Crystal & Symmetry & Case & Theory & Remark & Result \\
\hline
RuSr$_2$LiO$_6$ & I4/m, no. 87 & (1 0 0) facet, 8.2 Å slab & r²SCAN & - & density of states within about 0.2 eV of the Fermi energy 0.293 states/eV per atom; spin polarisation of the electronic states near the Fermi level 99.98 %; max. atomic spin moment m$_s$ 1.255 μ_B \\
AuY$_5$Se$_4$ & I4/m, no. 87 & - & GGA-PBEsol & - & density of states within about 0.2 eV of the Fermi energy 0.348 states/eV per atom; Hill-averaged shear modulus G$_H$ 42.66 GPa; VRH-averaged elastic modulus E 109.1 GPa; elastic stiffness constant C$_{11}$ 171.4 GPa; elastic stiffness constant C$_{12}$ 49.36 GPa; elastic stiffness constant C$_{13}$ 24.69 GPa \\
Pd$_2$LaSbP & P4/nmm, no. 129 & - & r²SCAN+SOC & doubtful & density of states within about 0.2 eV of the Fermi energy 0.346 states/eV per atom \\
Sc2Pd3Sn2 & R3m & (11-20) surface, 6.8 Å film & r²SCAN & - & density of states within about 0.2 eV of the Fermi energy 0.549 states/eV per atom \\
alpha-YC$_2$ & - & (0 0 1) facet, 9.2 Å slab & GGA-PBEsol & - & density of states within about 0.2 eV of the Fermi energy 0.353 states/eV per atom \\
CuYBC & P4/nmm, no. 129 & (1 0 0) facet, 8.9 Å slab & HISS & - & density of states within about 0.2 eV of the Fermi energy 0.246 states/eV per atom \\
Ge5Si3C2 & Imm2 & (010) surface, 5.4 Å film & HSE & - & density of states within about 0.2 eV of the Fermi energy 0.183 states/eV per atom \\
Bi$_2$CuTi$_4$ & I4/mcm, no. 140 & (1 0 1) facet, 10.9 Å slab & LDA & - & density of states within about 0.2 eV of the Fermi energy 1.395 states/eV per atom \\
GaAgV$_4$C$_2$ & P$\bar{6}$m2, no. 187 & (11$\bar{2}$0) facet, 5.8 Å slab & r²SCAN & - & density of states within about 0.2 eV of the Fermi energy 0.685 states/eV per atom \\
Sc3In2Se6 & C2/m & (010) surface, 11.5 Å film & LDA & - & density of states within about 0.2 eV of the Fermi energy 0.304 states/eV per atom \\
MoNi3 & P63/mmc & (10-10) surface, 8.7 Å film & LDA & - & density of states within about 0.2 eV of the Fermi energy 0.928 states/eV per atom \\
SnIrS$_4$ & P2/m, no. 10 & freestanding sheet, 1 layer thick & optB88-vdW & - & density of states within about 0.2 eV of the Fermi energy 0.902 states/eV per atom \\
Ga$_2$Cu$_4$Au$_5$ & C2/m, no. 12 & (1 0 0) facet, 4.3 Å slab & HSE & doubtful & density of states within about 0.2 eV of the Fermi energy 0.211 states/eV per atom \\
Mn$_2$YB$_2$ & I4/mmm, no. 139 & - & mBEEF & - & density of states within about 0.2 eV of the Fermi energy 0.511 states/eV per atom; spin polarisation of the electronic states near the Fermi level -0.38 %; max. atomic spin moment m$_s$ 2.084 μ_B \\
AlZnNi$_4$ & C2/m, no. 12 & (1 0 0) facet, 15.3 Å slab & HSE & - & density of states within about 0.2 eV of the Fermi energy 0.455 states/eV per atom \\
CuPd$_3$Pt$_2$ & P4/mmm, no. 123 & - & HSEsol & - & density of states within about 0.2 eV of the Fermi energy 0.895 states/eV per atom \\